Calculated properties

At the r2SCAN+U level, WO$_{2}$ [Pnma] shows an E$_{f}$ of -1.86 eV per atom. Measurements on WO2 (P21/c) find a formation enthalpy of -589.5 kJ/mol (298.15 K).

At the r2SCAN+rVV10 level, chalcopyrite CuGaSe$_{2}$ shows an E$_{f}$ of -0.56 eV per atom. Experiment gives it a formation enthalpy of -0.8203 eV/atom.

According to r2SCAN+rVV10, InAlTe$_{3}$ [Cc] has an E$_{f}$ of -0.46 eV per atom.

According to DFT (r2SCAN), CaRu2O6 [Pnma] has an E$_{f}$ of -1.66 eV per atom.

At the r2SCAN+U level, Ni$_{3}$MnFeGaO$_{8}$ [R3m] shows an E$_{f}$ of -1.65 eV per atom.

At the DFT (r2SCAN) level, MgGaAlO$_{4}$ [P4$_{1}$22] shows an E$_{f}$ of -2.84 eV per atom.

At the r2SCAN+rVV10 level, VAu$_{4}$Sb$_{3}$ [Cmmm] shows an E$_{f}$ of -0.05 eV per atom.

According to DFT (r2SCAN), ilmenite-type NaBiO$_{3}$ has an E$_{f}$ of -1.28 eV per atom.

According to DFT (r2SCAN), K$_{9}$ZrTi$_{8}$Te$_{18}$ [C2] has an E$_{f}$ of -1.05 eV per atom.

At the r2SCAN+rVV10 level, Cr2SiBi [P-1] shows an E$_{f}$ of -0.06 eV per atom.

According to DFT (r2SCAN), Cu$_{8}$Si$_{25}$ [P$\bar{3}$m1] (without spin polarization) has an E$_{f}$ of 0.04 eV per atom.

At the DFT (r2SCAN) level, Hf$_{2}$Mn$_{2}$AlC$_{3}$ [P6$_{3}$/mmc] shows an E$_{f}$ of -0.53 eV per atom.

At the DFT (r2SCAN) level, Ag$_{2}$HfO$_{3}$ [C2/m] shows an E$_{f}$ of -1.93 eV per atom.

According to r2SCAN+U, LuCuO$_{3}$ [P2$_{1}$2$_{1}$2] has an E$_{f}$ of -2.26 eV per atom.

At the DFT (r2SCAN) level, Mn$_{3}$C [Pnma] shows an E$_{f}$ of 0.02 eV per atom. Experimentally, Mn3C (Pnma) has a formation enthalpy of -15.07 kJ/mol.

At the r2SCAN+U level, LaTiO$_{3}$ [P4/mbm] shows an E$_{f}$ of -3.54 eV per atom.

At the DFT (r2SCAN) level, TiRu$_{2}$O$_{6}$ [C2/m] (without spin polarization) shows an E$_{f}$ of -1.78 eV per atom.

According to r2SCAN+U, La2FeCrO6 [P21/c] has an E$_{f}$ of -3.01 eV per atom.

According to DFT (r2SCAN), Y$_{2}$Si [P4/nmm] has an E$_{f}$ of -0.60 eV per atom.

According to DFT (r2SCAN), Sc4CS4 [C2/m] has an E$_{f}$ of -1.89 eV per atom.

According to r2SCAN+rVV10, Zn$_{2}$OS [Pna2$_{1}$] has an E$_{f}$ of -1.27 eV per atom.

According to DFT (r2SCAN), La$_{3}$Co$_{2}$C$_{3}$ [Pm] has an E$_{f}$ of -0.12 eV per atom.

At the DFT (r2SCAN) level, InGe$_{3}$N$_{5}$ [Pna2$_{1}$] shows an E$_{f}$ of -0.12 eV per atom.

According to optB86b-vdW, Mo$_{4}$Sb$_{2}$Te$_{11}$ [R3] has an E$_{f}$ of -0.14 eV per atom.

At the r2SCAN+U+rVV10 level, NiSbO(PO$_{4}$) [P2$_{1}$2$_{1}$2$_{1}$] shows an E$_{f}$ of -1.82 eV per atom.

According to r2SCAN+U+rVV10, monoclinic CoWO6C [P21/c, #14] has an E$_{f}$ of -1.76 eV per atom.

According to r2SCAN+rVV10, HfGeF$_{8}$ [C2/c] has an E$_{f}$ of -3.30 eV per atom.

According to r2SCAN+U, CoWBO$_{6}$ [C2] has an E$_{f}$ of -1.97 eV per atom.

At the r2SCAN+rVV10 level, LaScSnO$_{5}$ [Pnma] shows an E$_{f}$ of -3.03 eV per atom.

According to DFT (r2SCAN), CsRbSrSi4 [P213] has an E$_{f}$ of -0.23 eV per atom.

At the DFT (r2SCAN) level, AuScHfO$_{5}$ [P1] shows an E$_{f}$ of -2.66 eV per atom.

At the r2SCAN+rVV10 level, Bi2IrVTe6 [P21] shows an E$_{f}$ of -0.27 eV per atom.